Calculated properties

Crystal & Symmetry & System & Method & Remark & Result \\
\hline
second transition state in the aqueous oxidation of the Si-Ge bond of Si(OH)3-Ge(GeH3)3 (a cluster model of SiGe) by peracetic acid & - & 3 further explicit waters, etchant at 1 mol/L, multistep oxidation; at this point: H transfer & B3LYP-D4/C-PCM & - & r(Si–Ge_leaving) 2.420 angstrom; imaginary frequency magnitude 568 1/cm \\
amorphous InGaZnO4 with 6.9 OH per nm² & - & band of the bend of OH bonded to Ga (one mode per cell) at the reacting site after the step O-Si(SiCl3)Cl2* + H2O → O-Si(SiCl3)Cl(OH)* + HCl (earlier: Si2Cl6 binds at O-H and loses Cl as HCl; SiCl3 = trichlorosilyl), 1.2 nm² cell & DFT-PBEsol & not checked against measurements; one small patch, and a learned potential made the glass; another conformer than in r2SCAN+rVV10; the product may have lower forms & IR band intensity per simulation cell (electric field along the surface normal) 4.9 km/mol \\
GaP (gallium(III) phosphide) & - & substitutional magnesium impurity at the gallium site adjacent to a substitutional magnesium impurity at the gallium site (Mg_Ga–Mg_Ga), charge -1, spin 1/2, about C2v symmetry, nucleus: P with 4 Ga at 2.36 to 2.37 Å, 7.71 Å from the atom with the most spin, mean of 2 alike & PBEsol on HSE06 geometries & probably depends on the cell's size; the isotropic part lacks core polarization; in a test radical the isotropic part was over 25% off the all-electron value & isotropic component of the phosphorus-31 hyperfine tensor 8.04 MHz; axial hyperfine parameter b of phosphorus-31 (with A∥ = a + 2b) 10.0 MHz \\
O_i in the interfacial region of Si2N2O on Si(001) & - & 0.3 Å from interface 2 into the Si, q = 0: bonded to 2 Si, q = -2: bonded to 2 Si & DFT-r2SCAN & one site in one model; shallow levels aren't counted & stable defect charge state q from VBM to CBM of Si 0.00 e \\
gas-phase dissociation SiMe3(hfac) → SiMe2(hfac) + CH3 & - & hfac: hexafluoroacetylacetonato & PBE0-D3(BJ)//ωB97X-D3(BJ) & not checked against measurements & 0 K bond dissociation energy 1.37 eV \\
ZnTe & F-43m & vacancy of Zn, net spin 0 μB at charge 0 and 1 μB at charge -1 & HISS & the spin is unsure; one vibration describes it poorly; such barriers missed their lab check, and real ones can be far lower & classical electron capture barrier at charge 0 from the configuration coordinate diagram 0.16 eV \\
rutile stannic oxide & - & substitutional fluorine impurity at the oxygen site adjacent to a substitutional aluminum impurity at the tin site (F_O–Al_Sn), charge +1, spin 1/2, about Cs symmetry, nucleus: F with 2 Sn at 2.18 to 2.19 Å and 1 Al at 2.21 Å, part of the defect, 2.98 Å from the atom with the most spin & DFT-HSE06 & in a test radical the isotropic part was over 25% off the all-electron value & smallest-magnitude ¹⁹F HFC tensor principal component -3.44 MHz; intermediate-magnitude principal value of the ¹⁹F hyperfine tensor -7.65 MHz; principal value of A(¹⁹F) with the largest magnitude -8.12 MHz; core spin-polarization component of the ¹⁹F isotropic HFCC 0.78 MHz \\
(-111)-oriented monoclinic ZrO2 after surface hydroxylation (4.5 × 10¹⁴ OH/cm² in bridging sites) & - & C atom (bonded to H and 2 C; one of 2 alike) of intact adsorbed pyrrole, at a coverage of 0.75/nm² & r²SCAN+rVV10 & - & C–H bond length 1.08 angstrom; minimum bond distance r_min(C–C) 1.38 angstrom; length of the longest carbon–carbon bond 1.41 angstrom; height above the topmost non-hydrogen atom of the adsorbate-free surface 2.4 angstrom \\
reaction Ru(tmm)(CO)3* → Ru(tmm)(CO)2* + CO* on Al-terminated RuAl(100) precovered with 5.0 C2H5 per nm² & - & 1.61 nm² cell, tmm: trimethylenemethane & rev-vdW-DF2 & this method missed its lab check on clean surfaces' barriers; DFT didn't follow the whole path; it binds differently on the clean surface & ΔEa,app (covered − clean), with gas-phase reference states 2.89 eV \\
H_i in the interfacial region of GeO2 on Ge(110) & - & 7.7 Å from interface 1 into the Ge, q = +1: bonded to 2 Ge, q = -1: bonded to 1 Ge & HISS & one site in one model; its depth differs with its charge; the same calculation in HSE06 missed its lab check & Fermi energy relative to the Ge VBM at which charge states +1 and -1 are equally stable 0.58 eV \\
gas-phase abstraction Ti(N(CH3)2)2Cl2 + Cl → Ti(CH3NCH2)(N(CH3)2)Cl2 + HCl & - & - & PBE0-D3(BJ)//ωB97X-D3(BJ) & the same calculation in ωB97M-V missed its lab check on transition metals' reaction enthalpies & reaction enthalpy ΔHr (298 K) -98.6 kJ mol⁻¹ \\
bixbyite indium(III) oxide & No. 206 & fluorine in an interstitial position adjacent to a substitutional magnesium impurity at the indium site (F_i–Mg_In), charge -1, spin 1/2, on the In site with 6 O at a mean 2.18 Å, about C1 symmetry, nucleus: F with 2 In at 2.13 to 2.16 Å and 1 O at 2.33 Å, part of the defect, 2.33 Å from the atom with the most spin & r²SCAN on HSE06 geometries & a lower, rearranged state exists & local spin population from Voronoi analysis 0.057 electrons \\
RuSi (ruthenium monosilicide) & No. 221 & substitutional calcium impurity at the silicon site (Ca_Si), chemical potentials bounded by the elemental phases or spontaneous vacancy formation, competing compounds not considered & PBEsol on r²SCAN geometries & not checked against measurements; may not be converged with the cell's size & solution energy of Ca under Ru-rich conditions, relative to bulk Ca 0.55 eV; solution energy of Ca under Si-rich conditions, relative to bulk Ca 1.47 eV \\
amorphous Al2O3 film on amorphous InGaZnO4 & - & C on O's site with added H (charge +7; 2.8 Å into the amorphous InGaZnO4 from the interface; nearest its centre are O at 1.7 Å, O at 1.7 Å and H at 1.8 Å) in a stack & PBEsol on HSE06 geometries & atoms' shifts narrowly missed their lab check; one small model of the interface; includes a wider rearrangement of the stack; an unsure alignment; atoms move off their sites & defect-induced initial-state ΔEB(O 1s) for one atom at a distance of 2.6 Å from the defect center 1.94 eV; defect-induced initial-state ΔEB(In 3d) for one atom at a distance of 2.7 Å from the defect center 1.71 eV; defect-induced initial-state ΔEB(O 1s) for one atom at a distance of 2.8 Å from the defect center 2.10 eV; defect-induced initial-state ΔEB(Zn 2p) for one atom at a distance of 2.9 Å from the defect center 2.08 eV; defect-induced initial-state ΔEB(O 1s) for one atom at a distance of 3.0 Å from the defect center 1.46 eV; initial-state ΔBE(O 1s) due to the defect (single atom, lower ΔBE of 2 site types 3.4 Å from defect center) 1.47 eV \\
amorphous ternary oxide containing gallium and zinc in a mole ratio of 1 to 2 & - & Zn atom (bonded to 4 O; 3.74 Å from the defect) at an O vacancy (charge +2; the missing O was bonded to 3 Zn; nearest metals Zn at 1.8 Å, Zn at 1.9 Å, Ga at 3.0 Å, Ga at 3.1 Å and Ga at 3.2 Å) & DFT-r2SCAN & such values missed their lab check; a learned potential made the glass; includes a lasting rearrangement of the glass & electric quadrupole interaction constant C_Q(⁶⁷Zn) 37.0 MHz; ηQ 0.25 \\
P63mc InN containing 2.0×10²¹ cm⁻³ of Si_In substitutional defects (6.25% of In sites) & - & neutral dopants in a periodic supercell, undoped r2SCAN lattice parameters, without SOC & LAK on r²SCAN geometries & not checked against measurements & free-electron-to-donor ratio n/ND 1 \\